Calculations on the band of the O-H stretch of hydrogen-bonded OH bonded to Si (one mode per cell) at the reacting site before the step O-Ru(C5H5)* + H2O → O-Ru(OH)* + CpH (earlier: RuCp2 binds at O-H and loses Cp as CpH) on low-cristobalite SiO₂(101) (single-silanol coverage: 4.9 nm⁻²) (computational cell 1.6 nm² in area) with PBEsol (remark: not checked against measurements) yield an infrared intensity (per cell, field normal to the surface) of 30 km/mol.